r2SCAN meta-GGA run on yttrium oxysulfate (C2/c), at 600 kelvin finished: phonon thermal conductivity (κ_ph) = 2.4 W/m·K, monoisotopic lattice thermal conductivity = 2.4 W/m·K, κ_L at 100 nm grain size = 2.2 W/m·K, lattice component of thermal diffusivity = 0.78 mm²/s, C_V/V = 3.11 MJ/(m³ K), anharmonic phonon line width in % of frequency (heat-capacity-weighted average) = 3.8